According to rev-vdW-DF2, LuOBr [Pmmn, No. 59] has an energy of formation of -2.93 eV/atom. At the HSEsol level, CsCdSb [Cmcm, No. 63] shows a volume of 37.3 Å³/atom. According to derived from G0W0 with the Bethe-Salpeter equation (from r²SCAN), YH2Cl [P2_1/m, No. 11] has a theoretical mismatch between the optical gap and 4.4 eV of 0.13 eV. At the r²SCAN+U level, ScCrO4 [I4_1/amd, No. 141] shows a theoretical band gap of 0.28 eV. At the r2SCAN meta-GGA level, MnCo2B [Pna2_1, No. 33] shows a largest atomic moment of 2.80 μB, a magnetisation of 1.74 T, a size of the spin polarisation at Fermi level of 32 % and a lead of parallel spins over the best other order of 93.9 meV per magnetic atom. At the DFT (PBEsol) level, Li4Ge7O16 [R-3m, No. 166] shows a volume of 10.1 Å³/atom. According to r2SCAN meta-GGA, Mg6CdPb3 [P-3m1, No. 164] has a net moment of 0.00 μB/atom. According to HSE06 hybrid DFT, YZn3N3 [P6_3/mmc, No. 194] has a theoretical least direct gap of 1.83 eV, a density of 6.28 g/cm³ and an energy above competing phases of 3 meV/atom. At the rev-vdW-DF2 level, ErSI [Pmmn] shows an energy of formation of -1.85 eV/atom. At the r2SCAN meta-GGA level, Ca2Ni3Si8 [Amm2] shows a density of 3.90 g/cm³, an energy above competing phases of 68 meV/atom, a cohesive energy of 4.68 eV/atom and a states at Fermi level of 0.35 per eV per atom. According to r2SCAN meta-GGA, TlLu(SeO3)2 [P-3m1, No. 164] has a density of 4.99 g/cm³, an energy above competing phases of 50 meV/atom and a cohesive energy of 4.47 eV/atom. At the PBEsol+DMFT on the frontier bands at 600 K, paramagnetic level, KCoF4 [Cmcm, No. 63] (kelvin: 600) shows a paramagnet's gap by DMFT on the frontier bands of 4.2 eV, a paramagnet's lasting local moment along one axis by DMFT on the frontier bands of 4 μB and an instantaneous local moment along one axis by DMFT on the frontier bands of 3.99 μB. According to r2SCAN meta-GGA, YNiC2 [Cc, No. 9] has a volume of 12.1 Å³/atom. At the r²SCAN+rVV10 level, CsVF6 [F-43m, No. 216] shows a volume of 21.6 Å³/atom. At the r²SCAN+rVV10 level, Cs3Mo2I9 [P-3m1, No. 164] shows a largest atomic moment of 2.27 μB, a magnetisation of 0.00 T and a lead of parallel spins over the best other order of -23 meV per magnetic atom. According to r²SCAN+D4, Si2H6Te [Pnn2, No. 34] has a lattice energy of 48.3 kJ/mol.